Crystal, Symmetry, System, Theory, Substitution energy [eV]
monoclinic MgGaAlO4, Cm, "Pb_Al (6-fold site), 1 in 8", DFT-HSE06, 7.9